{"formula": "LaAlGe2", "sg": "Cmcm", "case": "(001) face, thickness t = 7.1 Å", "xc": "PBEsol", "specific surface energy [J/m^2]": 0.57}
{"formula": "WIr2In", "sg": "P4/mmm", "case": "(110) face, thickness t = 16.1 Å", "xc": "OFR2", "remark": "doubtful: it includes the strain energy of another functional's geometry", "specific surface energy [J/m^2]": 2.25}
{"formula": "Cd2Zn3S2Se3", "sg": "Imm2", "case": "(100) surface, 8.0 Å film", "xc": "BEEF-vdW", "remark": "doubtful: it includes the strain energy of another functional's geometry", "specific surface energy [J/m^2]": 0.35}
{"formula": "SnHg3Se4", "sg": "I-42m", "case": "(100) face, thickness t = 9.4 Å", "xc": "PBEsol", "specific surface energy [J/m^2]": 0.36}
{"formula": "CsCl-type NpAs", "case": "(110) face, thickness t = 14.6 Å", "xc": "PBEsol", "specific surface energy [J/m^2]": 1.09}
{"formula": "SrAg2GeSi", "sg": "I4mm", "case": "(100) face, thickness t = 6.6 Å", "xc": "vdW-DF2", "remark": "doubtful: it includes the strain energy of another functional's geometry", "specific surface energy [J/m^2]": 0.73}
{"formula": "KInGe2O6", "sg": "C2/c", "case": "(001) face, thickness t = 8.2 Å", "xc": "r2SCAN+D3(BJ)-ATM", "specific surface energy [J/m^2]": 1.33}
{"formula": "ScZrRuCo", "sg": "F-43m", "case": "(110) surface, 4.5 Å film", "xc": "r2SCAN+rVV10", "specific surface energy [J/m^2]": 2.17}
{"formula": "Pt5Sn", "sg": "C2/m", "case": "(100) face, thickness t = 16.7 Å", "xc": "r2SCAN+SOC", "remark": "doubtful: it includes the strain energy of another functional's geometry", "specific surface energy [J/m^2]": 1.85}
{"formula": "RuPt", "sg": "P4/nmm", "case": "(110) surface, 7.6 Å film", "xc": "BEEF-vdW", "remark": "doubtful: it includes the strain energy of another functional's geometry", "specific surface energy [J/m^2]": 2.45}
{"formula": "Ti4SiC2S", "sg": "P-6m2", "case": "(11-20) face, thickness t = 4.6 Å", "xc": "HSEsol", "remark": "doubtful: it includes the strain energy of another functional's geometry", "specific surface energy [J/m^2]": 2.60}
{"formula": "Mg2Rh3Si", "sg": "Cmmm", "case": "(010) face, thickness t = 6.3 Å", "xc": "HSE06", "remark": "doubtful: it includes the strain energy of another functional's geometry", "specific surface energy [J/m^2]": 1.90}
{"formula": "Y4SiGeS2", "sg": "I-4m2", "case": "(100) face, thickness t = 11.3 Å", "xc": "PBEsol", "specific surface energy [J/m^2]": 0.82}
{"formula": "Cs2PbF6", "sg": "P-3m1", "case": "(11-20) face, thickness t = 12.8 Å", "xc": "PET-MAD-S 1.6 (machine-learned potential)", "specific surface energy [J/m^2]": 0.34}
{"formula": "Tl2ZnF4", "sg": "I4/mmm", "case": "(100) surface, 10.3 Å film", "xc": "r2SCAN+SOC", "specific surface energy [J/m^2]": 0.36}
{"formula": "W2MoGe2Si4", "sg": "I4mm", "case": "(110) face, thickness t = 9.1 Å", "xc": "rMS-RPBEl", "remark": "doubtful: it includes the strain energy of another functional's geometry", "specific surface energy [J/m^2]": 2.20}
{"formula": "CaLa2Zn", "sg": "P4mm", "case": "(110) face, thickness t = 12.9 Å", "xc": "r2SCAN+SOC", "specific surface energy [J/m^2]": 0.69}
{"formula": "SmSF", "sg": "P4/nmm", "case": "(100) surface, 7.7 Å film", "xc": "PBEsol", "specific surface energy [J/m^2]": 0.71}
{"formula": "MnFeSi", "sg": "P-62m", "case": "(10-10) surface, 5.5 Å film", "xc": "PBEsol", "specific surface energy [J/m^2]": 2.71}
{"formula": "InGa3AlP5", "sg": "Cm", "case": "(010) face, thickness t = 3.9 Å", "xc": "PBEsol", "specific surface energy [J/m^2]": 0.69}
{"formula": "LaAs2", "sg": "P21/c", "case": "(001) surface, 20.3 Å film", "xc": "PBEsol", "specific surface energy [J/m^2]": 1.03}
{"formula": "Ga3NP2", "sg": "I-4m2", "case": "(100) surface, 7.3 Å film", "xc": "SCAN+rVV10", "remark": "doubtful: it includes the strain energy of another functional's geometry", "specific surface energy [J/m^2]": 0.98}
{"formula": "YNi4ZnSn2", "sg": "R-3m", "case": "(11-20) face, thickness t = 6.3 Å", "xc": "r2SCAN", "specific surface energy [J/m^2]": 1.39}
{"formula": "HfPtSi2", "sg": "Pmn2_1", "case": "(010) face, thickness t = 5.7 Å", "xc": "r2SCAN+rVV10", "remark": "doubtful: it includes the strain energy of another functional's geometry", "specific surface energy [J/m^2]": 1.74}
{"formula": "Mg6RhAg", "sg": "I4/mmm", "case": "(100) face, thickness t = 4.6 Å", "xc": "rev-vdW-DF2", "remark": "doubtful: it includes the strain energy of another functional's geometry", "specific surface energy [J/m^2]": 0.94}
{"formula": "Ca2PN3", "sg": "Cmce", "case": "(001) surface, 16.8 Å film", "xc": "AM05", "remark": "doubtful: it includes the strain energy of another functional's geometry", "specific surface energy [J/m^2]": 1.18}
{"formula": "KHO", "sg": "P2_1/c", "case": "(010) face, thickness t = 7.9 Å", "xc": "optB88-vdW", "remark": "doubtful: it includes the strain energy of another functional's geometry", "specific surface energy [J/m^2]": 0.58}
{"formula": "SrAuAg2", "sg": "R3m", "case": "(11-20) face, thickness t = 4.7 Å", "xc": "MS0", "remark": "doubtful: it includes the strain energy of another functional's geometry", "specific surface energy [J/m^2]": 0.76}
{"formula": "La4CoTe2", "sg": "I4/mmm", "case": "(100) face, thickness t = 9.7 Å", "xc": "PET-OMat-S (machine-learned potential)", "specific surface energy [J/m^2]": 0.38}
{"formula": "K2CuVS4", "sg": "Fddd", "case": "(100) surface, 6.7 Å film", "xc": "r2SCAN+rVV10", "remark": "doubtful: it includes the strain energy of another functional's geometry", "specific surface energy [J/m^2]": 1.03}
{"formula": "Mg2ScPd", "sg": "F-43m", "case": "(110) face, thickness t = 9.4 Å", "xc": "PBEsol", "specific surface energy [J/m^2]": 1.00}
{"formula": "Sr3Pd2As3", "sg": "Cmcm", "case": "(001) surface, 7.9 Å film", "xc": "r2SCAN", "specific surface energy [J/m^2]": 0.79}